DFT results

## bare (0001)-oriented cobalt surface, B atom (in BH2; bonded to 2 H, and to 3 Co of the surface) of the adsorbed product of the step BH3 → BH2* + H*, 1.19 nm⁻² coverage
r²SCAN+rVV10 results
remark: the product may have lower forms
shortest bond length B-H: 1.19 Å
longest bond length B-H: 1.33 Å
shortest bond length B-Co (to the surface): 1.93 Å
longest bond length B-Co (to the surface): 2.13 Å
height above the adsorbate-free surface's top heavy atom: 1.5 Å